L12 AgPt3 [Pm-3m], (111) surface, 9.1 Å film by RPBE -> DOS within ~0.2 eV of EF 0.856 states/eV per atom
CsCl-type RuTi, (1 1 0) surface plane, film thickness 8.7 Å by DFT (PBEsol) -> DOS within ~0.2 eV of EF 0.728 states/eV per atom
Ga2 Rh1 Ru1 [Fm-3m], (1 1 0) surface plane, film thickness 6.3 Å by DFT (PBE) -> DOS within ~0.2 eV of EF 0.680 states/eV per atom
D023 ZrAl3, (1 0 0) surface plane, film thickness 8.0 Å by DFT (PBE) -> DOS within ~0.2 eV of EF 0.551 states/eV per atom
CoCu3Sn4 [P-3m1], (10-10) surface, 3.5 Å film by DFT (PBEsol) -> DOS within ~0.2 eV of EF 0.556 states/eV per atom
MnCo3 [Pm-3m], (111) surface, 7.9 Å film by vdW-DF-C09 (remark: doubtful) -> DOS within ~0.2 eV of EF 1.817 states/eV per atom
FeNiB [Ima2] by DFT (PBEsol) -> DOS within ~0.2 eV of EF 0.789 states/eV per atom, spin polarization around the Fermi energy -37.48 %, highest spin magnetic moment among all atomic sites 1.863 μB
NiCu5 [Cmmm], (010) surface, 21.2 Å film by DFT (PBEsol) -> DOS within ~0.2 eV of EF 0.404 states/eV per atom